Calculated properties

[r2SCAN+rVV10] Si-substituted Hf₀.₅Zr₀.₅O₂ (monoclinic, P21/c) with a Si cation fraction of 6.25%, in-plane cell vectors of the polar phase's (001) plane scaled by +1% biaxial strain, own orientation of lowest energy, one special quasi-random Hf₁₅Zr₁₅Si₂O₆₄ cell (remark: not checked against measurements): one third of the trace of the static dielectric tensor at fixed strain = 18.0, clamped static ε⊥ with the long axis and the twofold axis in-plane = 20.4, average high-frequency dielectric constant ε∞ = 4.62, smallest principal value of εr^S (static) = 15.4, intermediate principal static dielectric constant (strain-clamped) = 18.0, highest principal component of the static clamped-strain permittivity = 20.5
[LDA] rutile-type TiO₂ with 1 substitutional Zn on the Ti sublattice and 1 vacancy on the O sublattice per 16-formula-unit cell, T = 0 K, single domain, strain fixed at the zero-stress geometry, most favorable configuration found, SG Cm, ideal rutile cell axes, a ≤ b (remark: the same calculation in r2SCAN+rVV10 missed its lab check; the cell is polar, so this may be a frozen ferroelectric's response; undoped rutile TiO2 comes out much too soft): mean static dielectric constant ε0 = 180, εs along a = 133, b-axis static k value = 133, static k value in the c direction = 274
[r2SCAN+rVV10] Ti-substituted HfO₂ (monoclinic, P21/c) with a Ti cation fraction of 12.5%, in-plane cell vectors of the polar phase's (111) plane scaled by -2% biaxial strain, own orientation of lowest energy, one special quasi-random Hf₂₈Ti₄O₆₄ cell (remark: not checked against measurements; the monoclinic phase is strongly distorted): one third of the trace of the static dielectric tensor at fixed strain = 27.4, clamped static ε⊥, with the long axis at approx. 55° and the twofold axis at approx. 55° to the film normal and the normal within its acute angle = 27.8, average high-frequency dielectric constant ε∞ = 4.80, smallest principal value of εr^S (static) = 15.6, intermediate principal static dielectric constant (strain-clamped) = 24.7, highest principal component of the static clamped-strain permittivity = 41.8
[HSE06] charge-compensated Be-doped tetragonal ZrO₂ (P42/nmc) with Be on 6.25% of cation sites and vacancies on 3.12% of O sites, zero pressure, one Zr₃₀Be₂O₆₂ SQS (remark: the same calculation in r2SCAN+rVV10 missed its lab check; the tetragonal cell is distorted, and is tetragonal only on average): one third of the trace of the static dielectric tensor at fixed strain = 29.8, smallest principal value of εr^S (static) = 20.2, intermediate principal static dielectric constant (strain-clamped) = 27.1, highest principal component of the static clamped-strain permittivity = 42.2
[PBEsol] Er-doped anatase TiO₂ with 2 Er substituting for Ti and 1 oxygen vacancy per 8 formula units, most stable configuration found, cell and ions fully relaxed, P1 symmetry, ideal anatase axes (a ≤ b), single-domain response at fixed strain, T = 0 K (remark: the same calculation in r2SCAN+rVV10 missed its lab check; the anatase cell is probably only metastable; the anatase cell is partly reconstructed): mean static dielectric constant ε0 = 21.5, εs along a = 17.7, b-axis static k value = 25.7, static k value in the c direction = 21.0
[LDA] monoclinic (P21/c) ZrO2 with Bi on 12.5% of the cation sites and compensating vacancies on 3.12% of the O sites, stress-free, one quasi-random Zr28Bi4O62 cell: one third of the trace of the static dielectric tensor at fixed strain = 21.5, smallest principal value of εr^S (static) = 18.2, intermediate principal static dielectric constant (strain-clamped) = 21.9, highest principal component of the static clamped-strain permittivity = 24.2
[LDA] strontium- and fluorine-doped TiO₂ anatase (1 Sr in place of titanium and 2 F in place of oxygen in 16 formula units), lowest-energy configuration found, relaxed to zero stress, space group P4̄m2, parent anatase axes with a ≤ b, single domain at 0 K and constant strain (remark: the same calculation in r2SCAN+rVV10 missed its lab check): mean static dielectric constant ε0 = 37.0, εs along a = 43.2, b-axis static k value = 43.2, static k value in the c direction = 24.7
[PBEsol] perovskite CaTiO3 with 2 interstitial H and 1 Ca vacancy in 8 formula units, lowest arrangement found, stress-free, space group P1, pseudocubic axes a ≤ b ≤ c, single domain at 0 K and fixed strain (remark: the same calculation in r2SCAN+rVV10 missed its lab check; the cell is polar, so this may be a frozen ferroelectric's response; r2SCAN+rVV10 overestimates undoped CaTiO3's permittivity): mean static dielectric constant ε0 = 98.7, εs along a = 92.1, b-axis static k value = 163, static k value in the c direction = 41.1
[LDA] monoclinic ZrO₂ (P21/c) with 3.12% of its metal sites occupied by Ge and 1.56% of its O sites empty, the vacancies being uncompensated, zero pressure, one Zr₃₁GeO₆₃ SQS (remark: not checked against measurements): one third of the trace of the static dielectric tensor at fixed strain = 19.7, average high-frequency dielectric constant ε∞ = 5.36, smallest principal value of εr^S (static) = 16.5, intermediate principal static dielectric constant (strain-clamped) = 20.4, highest principal component of the static clamped-strain permittivity = 22.1
[r2SCAN+rVV10] ZrO₂ (Pca2₁) doped with Ti at 6.25% of the cation sublattice, (111) thin film under +2% biaxial strain, one quasirandom Zr₃₀Ti₂O₆₄ supercell (remark: not checked against measurements): one third of the trace of the static dielectric tensor at fixed strain = 30.2, out-of-plane static dielectric constant at fixed strain = 29.7, average high-frequency dielectric constant ε∞ = 5.12, long-axis (a) static dielectric constant, strain-clamped = 23.0, constant-strain static dielectric constant, b-axis component = 32.4, static dielectric tensor component ε33 at fixed strain, with 3 along the polar axis c = 35.0
[HSE06] P21/c monoclinic HfO₂ with 3.12% Y and 3.12% Sc cation-site substitution and 1.56% compensating O-site vacancies, zero pressure, one Hf₃₀YScO₆₃ SQS: one third of the trace of the static dielectric tensor at fixed strain = 16.8, smallest principal value of εr^S (static) = 14.4, intermediate principal static dielectric constant (strain-clamped) = 17.3, highest principal component of the static clamped-strain permittivity = 18.6
[r2SCAN+rVV10] charge-compensated Al-doped tetragonal HfO₂ (P42/nmc) with Al on 6.25% of cation sites and vacancies on 1.56% of O sites, in-plane cell vectors of the polar phase's (111) plane scaled by -2% biaxial strain, own orientation of lowest energy, one special quasi-random Hf₃₀Al₂O₆₃ cell (remark: this method missed its lab check; the tetragonal cell is distorted, and is tetragonal only on average): one third of the trace of the static dielectric tensor at fixed strain = 24.9, static εzz at fixed strain, z along the film normal and the fourfold axis at about 55° to z = 26.4, smallest principal value of εr^S (static) = 18.8, intermediate principal static dielectric constant (strain-clamped) = 25.6, highest principal component of the static clamped-strain permittivity = 30.3
[r²SCAN] P42/nmc-phase Hf₀.₇₅Zr₀.₂₅O₂ with 1.56% O-site vacancies left uncompensated, zero pressure, one Hf₂₄Zr₈O₆₃ SQS (remark: the same calculation in r2SCAN+rVV10 missed its lab check; functionals disagree widely): one third of the trace of the static dielectric tensor at fixed strain = 96.6, smallest principal value of εr^S (static) = 17.3, intermediate principal static dielectric constant (strain-clamped) = 134.5, highest principal component of the static clamped-strain permittivity = 137.9
[HSE06] polar orthorhombic (Pca21) HfO2 with Ca on 9.38% of the cation sites and compensating vacancies on 4.69% of the O sites, stress-free, one quasi-random Hf29Ca3O61 cell (remark: the polar phase is strongly distorted; a more distorted form of the stress-free polar phase is lower; linear only in small fields): one third of the trace of the static dielectric tensor at fixed strain = 25.8, long-axis (a) static dielectric constant, strain-clamped = 20.1, constant-strain static dielectric constant, b-axis component = 23.1, static dielectric tensor component ε33 at fixed strain, with 3 along the polar axis c = 34.1
[r2SCAN+rVV10 with PBEsol's Born charges and ε∞] Ca-substituted perovskite BaTiO₃ (5 Ca on Ba sites per 8 formula units), one quasi-random cell, stress-free, space group Pmm2, pseudocubic axes a ≤ b ≤ c, single domain at 0 K and fixed strain (remark: this method missed its lab check; the perovskite cell's tilts and polarity may come from its cation order; the cell is polar, so this may be a frozen ferroelectric's response): mean static dielectric constant ε0 = 106, εs along a = 157, b-axis static k value = 131, static k value in the c direction = 29.2
[PBEsol] Al-doped, O-deficient Pca2_1 HfO₂ with Al on 6.25% of cation sites and O vacancies on 1.56% (charge-compensating) plus 1.56% (uncompensated) of the O sites, zero pressure, one Hf₃₀Al₂O₆₂ SQS (remark: not checked against measurements): one third of the trace of the static dielectric tensor at fixed strain = 23.5, average high-frequency dielectric constant ε∞ = 5.27, long-axis (a) static dielectric constant, strain-clamped = 20.7, constant-strain static dielectric constant, b-axis component = 24.6, static dielectric tensor component ε33 at fixed strain, with 3 along the polar axis c = 25.3
[LDA] charge-compensated Y-doped tetragonal Hf₀.₅Zr₀.₅O₂ (P42/nmc) with Y on 6.25% of cation sites and vacancies on 1.56% of O sites, in-plane cell vectors of the polar phase's (111) plane scaled by +1% biaxial strain, own orientation of lowest energy, one special quasi-random Hf₁₅Zr₁₅Y₂O₆₃ cell (remark: the same calculation in r2SCAN+rVV10 missed its lab check; the tetragonal cell is distorted, and is tetragonal only on average): one third of the trace of the static dielectric tensor at fixed strain = 38.1, static εzz at fixed strain, z along the film normal and the fourfold axis at about 55° to z = 28.2, smallest principal value of εr^S (static) = 21.8, intermediate principal static dielectric constant (strain-clamped) = 36.6, highest principal component of the static clamped-strain permittivity = 56.1
[PBEsol] rutile-type TiO₂ with 2 substitutional Al on the Ti sublattice and 1 vacancy on the O sublattice per 16-formula-unit cell, lowest arrangement found, (110) film strained 50% of the way to the lattice of SnO2, space group Cm, the ideal rutile cell's axes a ≤ b, single domain at 0 K and fixed strain (remark: the same calculation in r2SCAN+rVV10 missed its lab check; the rutile cell can't hold a distortion that may lower it; for one orientation of the dopants; the cell is polar, so this may be a frozen ferroelectric's response; undoped rutile TiO2 comes out much too soft): mean static dielectric constant ε0 = 116, static dielectric constant εs normal to the film plane = 42.4, εs along a = 117, b-axis static k value = 117, static k value in the c direction = 114
[r²SCAN] tetragonal (P42/nmc) Hf0.5Zr0.5O2 with Mg on 3.12% of the cation sites and compensating vacancies on 1.56% of the O sites, clamped to the polar phase's (001) plane at 0% biaxial strain, in its own lowest orientation, one quasi-random Zr16Hf15MgO63 cell (remark: the same calculation in r2SCAN+rVV10 missed its lab check; the cell is held, and may deform if free; linear only in small fields): one third of the trace of the static dielectric tensor at fixed strain = 82.1, static permittivity normal to the film at fixed strain, with its fourfold axis in the film's plane = 140.5, smallest principal value of εr^S (static) = 18.8, intermediate principal static dielectric constant (strain-clamped) = 85.1, highest principal component of the static clamped-strain permittivity = 142.5
[PBEsol] polar orthorhombic (Pca21) Hf₀.₅Zr₀.₅O₂ with Gd on 6.25% of the cation sites and compensating vacancies on 1.56% of the O sites, (111) thin film under -3% biaxial strain, one quasirandom Hf₁₅Zr₁₅Gd₂O₆₃ supercell (remark: not checked against measurements): one third of the trace of the static dielectric tensor at fixed strain = 24.5, out-of-plane static dielectric constant at fixed strain = 25.3, average high-frequency dielectric constant ε∞ = 5.27, long-axis (a) static dielectric constant, strain-clamped = 20.4, constant-strain static dielectric constant, b-axis component = 24.9, static dielectric tensor component ε33 at fixed strain, with 3 along the polar axis c = 28.3
[PBEsol] P21/c HfO₂ with N substituting on 6.25% of anion sites, charge-balanced by O vacancies at 3.12% site concentration, σ = 0, Hf₃₂O₅₈N₄ supercell: one third of the trace of the static dielectric tensor at fixed strain = 18.2, smallest principal value of εr^S (static) = 15.9, intermediate principal static dielectric constant (strain-clamped) = 18.9, highest principal component of the static clamped-strain permittivity = 19.7
[LDA] charge-compensated Sr-doped tetragonal ZrO₂ (P42/nmc) with Sr on 3.12% of cation sites and vacancies on 1.56% of O sites, in-plane cell vectors of the polar phase's (111) plane scaled by -1% biaxial strain, own orientation of lowest energy, one special quasi-random Zr₃₁SrO₆₃ cell (remark: the same calculation in r2SCAN+rVV10 missed its lab check; functionals disagree widely): one third of the trace of the static dielectric tensor at fixed strain = 42.9, static εzz at fixed strain, z along the film normal and the fourfold axis at about 55° to z = 50.4, smallest principal value of εr^S (static) = 22.7, intermediate principal static dielectric constant (strain-clamped) = 41.9, highest principal component of the static clamped-strain permittivity = 64.1
[LDA] charge-compensated Ga-doped tetragonal Hf₀.₅Zr₀.₅O₂ (P42/nmc) with Ga on 6.25% of cation sites and vacancies on 1.56% of O sites, in-plane cell vectors of the polar phase's (111) plane scaled by +3% biaxial strain, own orientation of lowest energy, one special quasi-random Hf₁₅Zr₁₅Ga₂O₆₃ cell (remark: the same calculation in r2SCAN+rVV10 missed its lab check; the tetragonal cell is distorted, and is tetragonal only on average): one third of the trace of the static dielectric tensor at fixed strain = 40.6, static εzz at fixed strain, z along the film normal and the fourfold axis at about 55° to z = 30.5, smallest principal value of εr^S (static) = 19.2, intermediate principal static dielectric constant (strain-clamped) = 35.1, highest principal component of the static clamped-strain permittivity = 67.6
[PBEsol] (Al, F) co-doped rutile TiO₂ with 1 Al replacing Ti and 1 F replacing O in 8 formula units, (101) film with in-plane lattice fixed to IrO₂, most favorable arrangement found, P1 symmetry, in the ideal rutile frame, one domain, fixed-cell response at 0 K (remark: the same calculation in r2SCAN+rVV10 missed its lab check; for one orientation of the dopants; undoped rutile TiO2 comes out much too soft): mean static dielectric constant ε0 = 106, static dielectric constant εs normal to the film plane = 126, εs along a = 93.0, b-axis static k value = 76.3, static k value in the c direction = 149